Simulation summary

La3FeO6 (space group Cmc21) | r2SCAN+U shifted to the HSE06 gap | refractive index n_a at 589 nm: 2.03 | real part of the refractive index for E ∥ b at 589 nm: 2.03 | refractive index n in the crystallographic c direction at λ = 589 nm: 2.05
Fe2P2O7 (space group P21/c) | r2SCAN+U shifted to the HSE06 gap | index of refraction at 589 nm for light polarized 36° from the c-axis: 1.72 | n(589 nm) at 11° from the a axis: 1.75 | real part of the refractive index for E ∥ b at 589 nm: 1.76
YMnGaO5 (space group Pbam) | r2SCAN+U shifted to the HSE06 gap | refractive index n_a at 589 nm: 2.14 | real part of the refractive index for E ∥ b at 589 nm: 2.29 | refractive index n in the crystallographic c direction at λ = 589 nm: 2.25
K2NaPaBr8 (space group P2/m) | r2SCAN+rVV10 shifted to the HSE06 gap | refractive index at 589 nm normal to the ab plane: 1.81 | refractive index n_a at 589 nm: 1.83 | real part of the refractive index for E ∥ b at 589 nm: 1.88
K3NaV2O7 (space group C2/m) | r2SCAN shifted to the HSE06 gap | index of refraction at 589 nm for light polarized 35° from the c-axis: 1.74 | real part of the refractive index for E ∥ b at 589 nm: 1.84 | n(589 nm) at 24° from the a axis: 1.86
K2DyTmTe4 (space group P2/m) | r2SCAN+rVV10 shifted to the HSE06 gap | refractive index at 589 nm normal to the ab plane: 2.58 | refractive index n_a at 589 nm: 2.88 | real part of the refractive index for E ∥ b at 589 nm: 2.88
PbNbVO6 (space group P3) | r2SCAN shifted to the HSE06 gap | real part of the refractive index at 589 nm with the electric field perpendicular to c: 2.52 | refractive index n in the crystallographic c direction at λ = 589 nm: 2.30
Cd2MnI6 (space group P-31m) | r2SCAN+U+rVV10 shifted to the HSE06 gap | real part of the refractive index at 589 nm with the electric field perpendicular to c: 2.34 | refractive index n in the crystallographic c direction at λ = 589 nm: 2.29
LaAgTiO4 (space group P4/nmm) | r2SCAN shifted to the HSE06 gap | real part of the refractive index at 589 nm with the electric field perpendicular to c: 2.25 | refractive index n in the crystallographic c direction at λ = 589 nm: 2.33
Na2PuAlH8 (space group P2/m) | r2SCAN shifted to the HSE06 gap | n(589 nm) at 6° from the a axis: 0.91 | real part of the refractive index for E ∥ b at 589 nm: 2.07 | principal refractive index at 589 nm (axis nearly normal to the ab plane): 2.26
Rb2NiBr5 (space group I4mm) | r2SCAN+U+rVV10 shifted to the HSE06 gap | real part of the refractive index at 589 nm with the electric field perpendicular to c: 0.99 | refractive index n in the crystallographic c direction at λ = 589 nm: 1.58
NH4Al(BH4)4 (space group Fddd) | r2SCAN+rVV10 shifted to the HSE06 gap | refractive index n_a at 589 nm: 1.59 | real part of the refractive index for E ∥ b at 589 nm: 1.56 | refractive index n in the crystallographic c direction at λ = 589 nm: 1.60
Sr4BiO(PO4)3 (space group P21/m) | r2SCAN shifted to the HSE06 gap | real part of the refractive index for E ∥ b at 589 nm: 1.75 | n(589 nm) at 28° from the a axis: 1.77 | index of refraction at 589 nm for light polarized 58° from the c-axis: 1.79
Cs2GeW3O12 (space group C2) | r2SCAN shifted to the HSE06 gap | real part of the refractive index for E ∥ b at 589 nm: 2.10 | index of refraction at 589 nm for light polarized 50° from the c-axis: 2.15 | n(589 nm) at 17° from the a axis: 2.19
LaAsTe (space group Pnma) | r2SCAN+rVV10 shifted to the HSE06 gap | refractive index n_a at 589 nm: 4.18 | real part of the refractive index for E ∥ b at 589 nm: 4.33 | refractive index n in the crystallographic c direction at λ = 589 nm: 3.73
SbSCl9 (space group R-3m) | r2SCAN+rVV10 shifted to the HSE06 gap | real part of the refractive index at 589 nm with the electric field perpendicular to c: 2.02 | refractive index n in the crystallographic c direction at λ = 589 nm: 1.95
Li3CuHf2Se6 (space group C2/m) | r2SCAN shifted to the HSE06 gap | refractive index at 589 nm normal to the ab plane: 2.95 | refractive index n_a at 589 nm: 4.19 | real part of the refractive index for E ∥ b at 589 nm: 4.45
LiTeF5 (space group Cc) | r2SCAN shifted to the HSE06 gap | index of refraction at 589 nm for light polarized 40° from the c-axis: 1.48 | real part of the refractive index for E ∥ b at 589 nm: 1.55 | n(589 nm) at 16° from the a axis: 1.57
C15H16F3NO4 (space group P-1) | r2SCAN+rVV10 shifted to the HSE06 gap | n(589 nm) at 28° from the a axis: 1.50 | index of refraction at 589 nm for light polarized 14° from the c-axis: 1.74 | refractive index at 589 nm in a direction 37° from the b axis: 2.04
Cs2KGaP2 (space group Ibam) | r2SCAN+rVV10 shifted to the HSE06 gap | refractive index n_a at 589 nm: 3.14 | real part of the refractive index for E ∥ b at 589 nm: 2.91 | refractive index n in the crystallographic c direction at λ = 589 nm: 3.09
Cs2KAlP2 (space group Ibam) | r2SCAN+rVV10 shifted to the HSE06 gap | refractive index n_a at 589 nm: 2.85 | real part of the refractive index for E ∥ b at 589 nm: 2.73 | refractive index n in the crystallographic c direction at λ = 589 nm: 2.81
Li2ZnF4 (space group C2/m) | r2SCAN shifted to the HSE06 gap | n(589 nm) at 19° from the a axis: 1.38 | index of refraction at 589 nm for light polarized 35° from the c-axis: 1.39 | real part of the refractive index for E ∥ b at 589 nm: 1.40
RbTbTe4 (space group P4/nbm) | r2SCAN+rVV10 shifted to the HSE06 gap | real part of the refractive index at 589 nm with the electric field perpendicular to c: 4.64 | refractive index n in the crystallographic c direction at λ = 589 nm: 2.59
Na3Ca2TaO6 (space group C2/m) | r2SCAN shifted to the HSE06 gap | refractive index at 589 nm normal to the ab plane: 1.80 | real part of the refractive index for E ∥ b at 589 nm: 1.85 | refractive index n_a at 589 nm: 1.86
β-Ba3Ge4 (space group P42/mnm) | r2SCAN shifted to the HSE06 gap | real part of the refractive index at 589 nm with the electric field perpendicular to c: 3.28 | refractive index n in the crystallographic c direction at λ = 589 nm: 3.90
BaHf(BO3)2 (space group R-3c) | r2SCAN shifted to the HSE06 gap | real part of the refractive index at 589 nm with the electric field perpendicular to c: 1.80 | refractive index n in the crystallographic c direction at λ = 589 nm: 1.72
Sr2ZnNi2(PO4)4 (space group P1) | r2SCAN+U shifted to the HSE06 gap | index of refraction at 589 nm for light polarized 15° from the c-axis: 1.40 | n(589 nm) at 49° from the a axis: 1.74 | refractive index at 589 nm in a direction 34° from the b axis: 1.79
CsYSnI6 (space group P312) | r2SCAN+rVV10 shifted to the HSE06 gap | real part of the refractive index at 589 nm with the electric field perpendicular to c: 2.22 | refractive index n in the crystallographic c direction at λ = 589 nm: 2.12
La2SiAt2 (space group P-3m1) | r2SCAN+rVV10 shifted to the HSE06 gap | real part of the refractive index at 589 nm with the electric field perpendicular to c: 2.35 | refractive index n in the crystallographic c direction at λ = 589 nm: 2.85
ordered Sn0.75Ge0.25S (space group Pm) | r2SCAN+rVV10 shifted to the HSE06 gap | n(589 nm) nearly ⊥ bc: 4.15 | real part of the refractive index for E ∥ b at 589 nm: 4.43 | index of refraction at 589 nm for light polarized 4° from the c-axis: 4.46
LaFe2PaO8 (space group I-4m2) | r2SCAN+U shifted to the HSE06 gap | real part of the refractive index at 589 nm with the electric field perpendicular to c: 2.55 | refractive index n in the crystallographic c direction at λ = 589 nm: 2.84
MgSnF4 (space group P-1) | r2SCAN shifted to the HSE06 gap | index of refraction at 589 nm for light polarized 40° from the c-axis: 1.70 | n(589 nm) at 23° from the a axis: 1.74 | refractive index at 589 nm in a direction 11° from the b axis: 1.83